DFT results

r2SCAN+rVV10 predicts that a surface O atom (bonded to 2 Zn, and to Si of the adsorbate; 1.3 Å below the adsorbate-free surface's top heavy atom) beside reacted SiCl4 (split into Cl3Si (on O) and Cl (on Zn)) on fluorinated wurtzite ZnO(10$\bar{1}$0) slab, 11.9 F per nm² (surface coverage 0.75 nm⁻²) (remark: the surface is metastable, as it has a lower form; other products may be lower) has a minimum O–Zn bond length of 1.98 Å, a d$_{max}$(O–Zn) of 1.99 Å and an interatomic distance of the O-Si bond (substrate to adsorbate) of 1.61 Å.